PBE0-D3(BJ)//ωB97X-D3(BJ) run on the gas-phase dissociative ionization e⁻ + SnMe2I2 → SnMe2I + I⁺ + 2 e⁻ (remark: not checked against measurements) finished: thermodynamic threshold (T = 0 K) = 13.18 eV
ωB97M-V//ωB97X-D3(BJ) run on electron-induced breakup of a free HfCl3(NiPr2) molecule into structurally rearranged HfCl2(NiPr2)⁺, a neutral chlorine atom and 2 outgoing electrons (remark: not checked against measurements) finished: thermodynamic threshold (T = 0 K) = 11.50 eV
ωB97M-V//ωB97X-D3(BJ) run on gas-phase negative ion formation via e⁻ + SiH2ClI → SiH2I + Cl⁻ (remark: not checked against measurements) finished: thermodynamic threshold (T = 0 K) = 1.06 eV
PBE0-D3(BJ)//ωB97X-D3(BJ) run on e + GaCl2(NSi2H6) → Cl + GaCl(NSi2H6)+ + 2e (dissociative ionization, gas phase) (remark: not checked against measurements) finished: thermodynamic threshold (T = 0 K) = 11.53 eV
CCSD(T)//ωB97X-D3(BJ) run on dissociative ionization of gaseous LaI3 into LaI2 + I⁺ + 2 e⁻ by electron impact (remark: not checked against measurements; includes a large, rough spin-orbit shift) finished: thermodynamic threshold (T = 0 K) = 14.11 eV
PBE0-D3(BJ)//ωB97X-D3(BJ) run on gas-phase dissociative electron attachment e⁻ + TiCpH2 → TiCpH + H⁻ (remark: not checked against measurements) finished: thermodynamic threshold (T = 0 K) = 1.73 eV
PBE0-D3(BJ)//ωB97X-D3(BJ) run on gas-phase ion-pair dissociation e⁻ + AlF2Br → AlF2⁺ + Br⁻ + e⁻ (remark: not checked against measurements) finished: thermodynamic threshold (T = 0 K) = 9.71 eV
CCSD(T)//ωB97X-D3(BJ) run on dissociative ionization of gaseous IrO4 into IrO3 + O⁺ + 2 e⁻ by electron impact (remark: not checked against measurements; some of this molecule's thresholds have a large triples correction; spin-contaminated) finished: thermodynamic threshold (T = 0 K) = 16.13 eV